{"compound": "Sr2NiWO6", "space_group": "I4/m", "method": "r2SCAN+U", "ΔHf [eV atom⁻¹]": -2.6}
{"compound": "In11Se16", "space_group": "P-4m2", "method": "DFT (r2SCAN)", "net magnetization [μB/atom]": 0.0}
{"compound": "(001) PrAg2Sn2 surface", "space_group": "I4/mmm", "method": "r2SCAN+rVV10", "work function φ [eV]": 4.1}
{"compound": "Hf2GaN", "space_group": "P63/mmc", "method": "Eliashberg theory (on r2SCAN's linear response, with PBEsol's spin-orbit correction)", "electron–phonon coupling constant times mean square phonon energy (r2SCAN, including any spin–orbit correction) [meV²]": 289, "logarithmic average phonon frequency ω_log in r2SCAN, including any spin-orbit correction [meV]": 17.2}
{"compound": "Ca2VO3", "space_group": "C2/m", "system": "temperature: 300", "method": "Boltzmann equation in r2SCAN+U", "remark": "without scattering by spins", "r2SCAN+U direction-averaged lattice thermal conductivity κL at 300 K [W m⁻¹ K⁻¹]": 20.76, "smallest principal value of the lattice thermal conductivity tensor at 300 K from the Boltzmann transport equation with r²SCAN+U [W m⁻¹ K⁻¹]": 19.73, "lattice thermal conductivity anisotropy κ_max/κ_min at 300 K (r2SCAN+U, BTE)": 1.13}
{"compound": "(100) Sn4SbTe3 surface", "space_group": "I4/mmm", "method": "r2SCAN+rVV10", "γ_surf [J m-2]": 0.4}
{"compound": "VFeAs2", "space_group": "P21/m", "method": "DFT (r2SCAN)", "B0 [GPa]": 96}
{"compound": "Li5Fe5Cr2O12", "space_group": "C2", "method": "r2SCAN+U", "average volume per atom [Å^3/atom]": 9}
{"compound": "Pt5InP", "space_group": "P4/mmm", "method": "DFT (r2SCAN)", "crystal density [g/cm^3]": 16.88, "signed distance to the hull of all other phases (positive above) [meV/atom]": -26, "E_coh [eV atom⁻¹]": 5.38, "D(EF) [per eV per atom]": 0.18}
{"compound": "(311) zinc-blende GaBi surface", "space_group": "F-43m", "method": "r2SCAN+rVV10", "γ_surf [J m-2]": 0.7}
{"compound": "Y3Pd20P6", "space_group": "Fm-3m", "method": "isotropic Eliashberg theory in r2SCAN", "isotropic Eliashberg Tc [K]": 1.0}
{"compound": "La3Y2Bi3", "space_group": "P63/mcm", "method": "r2SCAN+rVV10", "remark": "the magnetic order is undecided", "largest local moment [μB]": 0.36, "magnetisation μ0M [T]": 0.00, "magnitude of the spin polarisation P at the Fermi energy [%]": 0.00, "magnetic energy difference ΔE = E_other − EFM (lowest-energy other order) [meV per magnetic atom]": -1}